First-principles data

Al3PAs2 (space group Imm2, orthorhombic)
functional: PBE+D4
hole mass (harmonic mean over directions): 0.267 m_e

In2GaAlO6 (space group Cm, monoclinic)
functional: DFT (PBE)
remark: doubtful
hole mass (harmonic mean over directions): 0.813 m_e

MgZn3Cd2O6 (space group Cm)
functional: DFT (PBE)
hole mass (harmonic mean over directions): 0.443 m_e

GeSi3O8 (space group C2, monoclinic), under biaxial strain of +2% in the (001) plane
functional: PBE+D3(BJ)
hole mass (harmonic mean over directions): 2.442 m_e

HgZn3S4 (space group P3m1, trigonal), under biaxial strain of +1.5% in the (0001) plane
functional: DFT (PBE)
hole mass (harmonic mean over directions): 0.382 m_e
energy relative to the unstrained cell: 3.328 meV/atom
mean in-plane stress, positive in tension: 1.700 GPa

K2LiVS4 (space group Fddd), -1% biaxial strain in the (001) plane
functional: PBEsol+U
hole mass (harmonic mean over directions): 1.797 m_e

GaAl2N3 (space group P3m1, trigonal), under biaxial strain of -0.75% in the (10-10) plane
functional: DFT (PBE)
remark: doubtful
hole mass (harmonic mean over directions): 0.569 m_e

A-La2O3, under biaxial strain of +1.5% in the (10-10) plane
functional: r2SCAN+D4
remark: doubtful
hole mass (harmonic mean over directions): 1.567 m_e

rutile HfO2 (space group P42/mnm), +3% uniaxial strain along [110], other dimensions held
functional: DFT (PBE)
hole mass (harmonic mean over directions): 2.265 m_e

As4P3Cl3 (space group Pc), +1.5% biaxial strain in the (001) plane
functional: PBE+D3(BJ)
hole mass (harmonic mean over directions): 1.658 m_e

Ba2TiSnO6 (space group P4/mmm, tetragonal), under biaxial strain of +2% in the (110) plane
functional: SCAN
hole mass (harmonic mean over directions): 1.205 m_e

Cd2TiO4 (space group Pbam)
functional: DFT (PBE)
hole mass (harmonic mean over directions): 1.206 m_e
shear modulus (Hill average): 44.74 GPa
Young's modulus (Hill average): 121.2 GPa

SrAgSCl (space group P4/nmm, tetragonal)
functional: BLYP
hole mass (harmonic mean over directions): 0.970 m_e

LaYTa2O8 (space group C2, monoclinic)
functional: DFT (PBEsol)
hole mass (harmonic mean over directions): 2.101 m_e

KLuS2 (space group R-3m, rhombohedral), P = 1 GPa
functional: DFT (LDA)
hole mass (harmonic mean over directions): 0.443 m_e

Si5GeN8 (space group Cc)
functional: WC
hole mass (harmonic mean over directions): 1.377 m_e

CdZn3O4 (space group Amm2), on the lattice of MgZn3O4
functional: DFT (r2SCAN)
hole mass (harmonic mean over directions): 0.424 m_e

HfZr2TiO8 (space group P2, monoclinic), [010], [001] shear strain component = +0.75%
functional: GLLB-SC
remark: doubtful
hole mass (harmonic mean over directions): 3.983 m_e

Hf2TeSeS2, 2D sheet
functional: DFT (PBEsol)
hole mass (harmonic mean over directions): 0.194 m_e

trigonal Se (space group P3_221, trigonal), -1.5% [11-20] uniaxial strain
functional: PBE+D3(BJ)
hole mass (harmonic mean over directions): 0.231 m_e
energy relative to the unstrained cell: 0.456 meV/atom
uniaxial stress, positive in tension: -0.371 GPa
experimental value: unstrained Se (trigonal, P3121): hole mass 1.4 m_e (density-of-states)

CuPt-ordered GaAlAs2, +0.75% [0001] uniaxial strain
functional: DFT (PBEsol)
hole mass (harmonic mean over directions): 0.137 m_e
energy relative to the unstrained cell: 0.486 meV/atom
uniaxial stress, positive in tension: 0.937 GPa

ZrTiN2O (space group Cm, monoclinic), P = 5 GPa
functional: DFT (PBEsol)
hole mass (harmonic mean over directions): 0.842 m_e

Cd4SeTe3 (space group I-42m, tetragonal), with the lattice vectors of Hg4SeTe3
functional: PBE+D3
hole mass (harmonic mean over directions): 0.136 m_e

SnGeSSe (space group Pmc2_1, orthorhombic)
functional: rVV10
hole mass (harmonic mean over directions): 0.358 m_e